Calculated properties

Crystal & Symmetry & Case & Method & Result \\
\hline
HgZn3O4 & Pmn21 & (210) surface & r2SCAN & surface energy 0.86 J/m2 \\
tetragonal zinc zirconium nitride (ZnZrN$_{2}$) & I4$_{1}$/amd, no. 141 & - & r2SCAN & density 6.61 g/cm³; energy above competing phases 77 meV/atom; cohesive energy 5.23 eV/atom \\
tetragonal tantalum tungsten boride (Ta$_{2}$WB$_{2}$) & P4/mbm, no. 127 & (211) surface & r2SCAN & surface energy 3.59 J/m2 \\
tetragonal indium tin iodide (InSn$_{2}$I$_{5}$) & I4/mcm, no. 140 & neutral vacancy on the In sublattice (VIn), In-rich growth conditions & r2SCAN & formation energy 1.64 eV \\